Within r2SCAN, KNOF$_{2}$ (Pnma, orthorhombic) is found to have an electron occupation of the 3p subshell per potassium atom of 6.0, a VBM-referenced center of mass of the occupied K 3p partial DOS of -9.56 eV, an electron occupation of the 2p subshell per nitrogen atom of 2.5, a VBM-referenced center of mass of the occupied N 2p partial DOS of -6.69 eV, an electron occupation of the 2p subshell per oxygen atom of 4.0 and a VBM-referenced center of mass of the occupied O 2p partial DOS of -6.91 eV. Within r2SCAN, Sc2AuGa3 (Pmm2) is found to have a B$_{0}$ of 99 GPa. La$_{2}$BiN (P4/nmm, tetragonal) was studied in r²SCAN+rVV10, where its Bi-site V$_{zz}$ equals 0.87 ×10²¹ V/m², its η of the EFG at Bi equals 0.00, its magnitude of e²qQ/h at the Bi site equals 8.88 MHz, its highest-frequency Bi NQR line equals 1.48 MHz, its N-site V$_{zz}$ equals -1.38 ×10²¹ V/m² and its η of the EFG at N equals 0.00. Rb$_{2}$PdBi$_{2}$ (Cmcm, orthorhombic) was studied in r²SCAN+rVV10, where its effective mass of electrons equals 0.18 mₑ. Antimony-121 Mössbauer spectra of Sc$_{4}$Ge$_{2}$Sb (I$\bar{4}$2d, tetragonal) was studied in r2SCAN, where its Sb IS vs. InSb equals 1.50 mm/s, its Mössbauer quadrupole coupling of antimony equals -3.42 mm/s, its Sb-site V$_{zz}$ equals 7.80 ×10²¹ V/m² and its η of the EFG at Sb equals 0.00. HfPdPt (P$\bar{3}$m1, trigonal) was studied in r2SCAN, where its ⟨q$_{Bader}$⟩(Hf) equals 1.92 e, its ⟨q$_{Bader}$⟩(Pd) equals -0.50 e and its ⟨q$_{Bader}$⟩(Pt) equals -1.42 e. Mn$_{2}$O(PO$_{4}$) (C2/c, monoclinic) was studied in HSE06, where its calculated band gap equals 1.99 eV. Fr$_{5}$NpO$_{6}$ (C2/m, monoclinic) was studied in r²SCAN+rVV10 shifted to the HSE06 gap, where its refractive index n along [100] at λ = 589 nm equals 1.95, its real part of the refractive index for E ∥ b at 589 nm equals 1.96 and its RI (λ = 589 nm, ⊥ ab plane) equals 1.98.